First-principles data

r²SCAN on PBEsol geometries predicts that randomly distributed Ni vacancies in nickel monoaluminide in Pm-3m (defect-to-lattice-site ratio 2.8:100, corresponding to 6% of the nickel positions) has an approximate percentage of the projected density of states at E$_{F}$ on Ni atoms of 91 % and an approximate percentage of the projected density of states at E$_{F}$ on Al atoms of 9 %.
r²SCAN on PBEsol geometries gives randomly placed interstitial O atoms in RuAl in Pm-3m (11.8 per 100 lattice sites) an approximate percentage of the projected density of states at E$_{F}$ on Ru atoms of 97 %, an approximate percentage of the projected density of states at E$_{F}$ on Al atoms of 0.0 % and an approximate percentage of the projected density of states at E$_{F}$ on O atoms of 3 %.
r²SCAN on PBEsol geometries predicts that Mo$_{65}$C$_{35}$ in the amorphous state (melt-and-quench method) (remark: some light atoms bonded to each other; a learned potential made the glass) has an approximate fractional Mo character of the projected DOS at ε$_{F}$ of 95 % and an approximate fractional C character of the projected DOS at ε$_{F}$ of 5 %.
r²SCAN on PBEsol geometries gives randomly distributed Ir vacancies in Al$_{3}$Ir in P6$_{3}$/mmc (defect-to-lattice-site ratio 6.2:100, corresponding to 25% of the iridium positions) (remark: the perfect host distorts too; many defects may have changed form on relaxing) an approximate percentage of the projected density of states at E$_{F}$ on Al atoms of 42 % and an approximate percentage of the projected density of states at E$_{F}$ on Ir atoms of 58 %.